Simulation summary

formula; symmetry; theory; remark; energy of mixing from In4AlP2Sb3 and In4GaP2Sb3 in the Imm2 structure [meV/atom]
In8AlGaP4Sb6; C2; DFT-PBEsol; doubtful: it relaxed to a cell whose proportions differ from the given one's by over 8%; 0.340